Simulation summary

Q: What does r2SCAN molecular dynamics give for the recoil ejection of H from the surface of hydrogen-terminated silicon (100)-(2×1) with singly capped dimer atoms, modified by adding 3.4 × 10¹⁴ cm⁻² of HCl (outward normal impulse on the hydrogen atom, bound to 1 surface silicon atom and recessed 2.10 Å from the highest atom, recoil energy 3.711 eV, one trajectory in a 1.18 nm² cell at 0 K)?
A: The vertical rise Δz of H at 2.14 fs is 0.53 Å, the vertical rise Δz of H at 4.96 fs is 1.05 Å, the vertical rise Δz of H at 9.23 fs is 1.56 Å, the vertical rise Δz of H at 15.25 fs is 2.04 Å, the vertical rise Δz of H at 22.88 fs is 2.50 Å and the vertical rise Δz of H at 33.13 fs is 3.03 Å.

Q: What does r2SCAN molecular dynamics give for the recoil ejection of H from the surface of rearranged form of amorphous HfO2 with F, then modified (added HF: 5.0 per nm²) (outward normal impulse on the hydrogen atom, bound to 1 surface fluorine atom and recessed 2.36 Å from the highest atom, recoil energy 6.498 eV, one trajectory in a 1.19 nm² cell at 0 K) (remark: a learned potential made the glass)?
A: The vertical rise Δz of H at 1.56 fs is 0.54 Å, the vertical rise Δz of H at 3.36 fs is 1.07 Å, the vertical rise Δz of H at 5.95 fs is 1.58 Å, the vertical rise Δz of H at 10.57 fs is 2.07 Å, the vertical rise Δz of H at 17.32 fs is 2.55 Å and the vertical rise Δz of H at 26.3 fs is 3.07 Å.